{"compound": "Ag3TiZn12", "space_group": "P4/mmm", "system": "Al_{Zn} (site 2 of 5), 8.33% Al doping", "method": "MS0", "density of states within about 0.4 eV of the Fermi energy [states/eV per atom]": 0.359}
{"compound": "Sr2MgIn7", "space_group": "P-4m2", "system": "Sn substituting for In (site 2 of 5), 1 in 28", "method": "r2SCAN meta-GGA", "density of states within about 0.4 eV of the Fermi energy [states/eV per atom]": 0.274}
{"compound": "Ta2Cr2MoFe", "space_group": "C2/m", "method": "DFT (PBEsol)", "density of states within about 0.4 eV of the Fermi energy [states/eV per atom]": 1.189, "spin polarisation in the vicinity of the Fermi level [%]": 8.36, "maximum atom-resolved spin moment [Bohr magnetons]": 1.190, "ΔE_mix vs. R-3m Ta2Cr3Fe and R-3m Ta2Mo3Fe [meV per atom]": 17.34}
{"compound": "Pt2B", "space_group": "Fddd", "method": "r2SCAN meta-GGA", "density of states within about 0.4 eV of the Fermi energy [states/eV per atom]": 0.283}
{"compound": "HfSe8TiV2", "system": "neutral Vac_{Se} (next to 2 Hf and 1 V) in a sheet, 36 atoms/cell", "method": "r2SCAN meta-GGA", "density of states within about 0.4 eV of the Fermi energy [states/eV per atom]": 0.311, "spin polarisation in the vicinity of the Fermi level [%]": 70.57, "maximum atom-resolved spin moment [Bohr magnetons]": 1.569}
{"compound": "Cu2HgSe2SnTe2", "space_group": "C2", "system": "Bi_{Se}, 1/8 substitution", "method": "HISS", "density of states within about 0.4 eV of the Fermi energy [states/eV per atom]": 0.102}
{"compound": "V8W", "space_group": "I4/mmm", "system": "Cr_{V} (14-fold site), 1/24 substitution", "method": "BEEF-vdW", "density of states within about 0.4 eV of the Fermi energy [states/eV per atom]": 1.439}
{"compound": "Al3AuNi4", "space_group": "P4/mmm", "system": "neutral V_{Ni}, 32 atoms/cell", "method": "HSE06 hybrid DFT", "density of states within about 0.4 eV of the Fermi energy [states/eV per atom]": 0.350}
{"compound": "AlFe", "space_group": "Pm-3m", "system": "Ru_{Fe}, 1/16 substitution", "method": "r2SCAN meta-GGA", "remark": "doubtful", "density of states within about 0.4 eV of the Fermi energy [states/eV per atom]": 0.718, "spin polarisation in the vicinity of the Fermi level [%]": -63.29, "total magnetic moment per cell [Bohr magnetons]": 17.73, "maximum atom-resolved spin moment [Bohr magnetons]": 2.181}
{"compound": "C4HfNbTa6", "space_group": "Cm", "method": "r2SCAN meta-GGA", "density of states within about 0.4 eV of the Fermi energy [states/eV per atom]": 0.355, "ΔE_mix vs. C2/m NbTa3C2 and C2/m HfTa3C2 [meV per atom]": -8.642}
{"compound": "Pt3Si", "space_group": "Pnma", "method": "r2SCAN+rVV10", "density of states within about 0.4 eV of the Fermi energy [states/eV per atom]": 0.292}
{"compound": "Y2AgZn3Ga4", "space_group": "P-4m2", "system": "Cd substituting for Zn (4-fold site), 1 in 12", "method": "DFT (PBEsol)", "density of states within about 0.4 eV of the Fermi energy [states/eV per atom]": 0.346}